{"formula": "iron monotelluride", "sg": "Fm-3m", "experiment": "FeTe (P4/nmm): ordered moment 2.3 μB (for Fe, approximate)", "xc": "r2SCAN+SOC", "remark": "not the ground state", "density of states within about 0.2 eV of the Fermi level [states/eV per atom]": 2.351, "largest spin moment on one atom [μB]": 3.328, "largest orbital moment on one atom, in size [μB]": 0.166}